{"formula": "europium disilicide", "sg": "No. 141", "xc": "r²SCAN+U", "Weiss temperature θ_W [K]": -61}
{"formula": "TaNiIrAl", "sg": "No. 216", "xc": "r2SCAN", "Weiss temperature θ_W [K]": 165}
{"formula": "EuGa₂", "sg": "No. 74", "xc": "r²SCAN+U", "Weiss temperature θ_W [K]": 37}
{"formula": "MnRh₃S₄", "sg": "No. 215", "xc": "r2SCAN", "remark": "With all its spins parallel, the crystal lies 6.3 meV per spin above this order in r2SCAN, which is far less than in the model. So its spins don't follow the model, and none of these values can be relied on", "Weiss temperature θ_W [K]": -89}
{"formula": "Mg₂InIrO₆", "sg": "No. 146", "xc": "r2SCAN", "Weiss temperature θ_W [K]": -4.8}
{"formula": "Y₅Co₂", "sg": "No. 15", "xc": "r2SCAN", "Weiss temperature θ_W [K]": -154}
{"formula": "Y₃OsO₇", "sg": "No. 20", "xc": "r2SCAN", "Weiss temperature θ_W [K]": -151}
{"formula": "ZrTi₂Al₂", "sg": "No. 127", "xc": "r2SCAN", "remark": "The state that began with all its spins parallel has moments of quite other sizes, and lies 37 meV per spin above this order in r2SCAN, which is far less than in the model. So its spins don't follow the model, and none of these values can be relied on", "Weiss temperature θ_W [K]": -78}
{"formula": "Ti₄PdBi", "sg": "No. 12", "xc": "r2SCAN", "Weiss temperature θ_W [K]": 9.0}
{"formula": "Mg₃CoRh₂Sn₃", "sg": "No. 189", "xc": "r2SCAN", "Weiss temperature θ_W [K]": 240}
{"formula": "V₃PtC", "sg": "No. 221", "xc": "r2SCAN", "Weiss temperature θ_W [K]": -34}
{"formula": "Zr₆VGa₂", "sg": "No. 189", "xc": "r2SCAN", "Weiss temperature θ_W [K]": 142}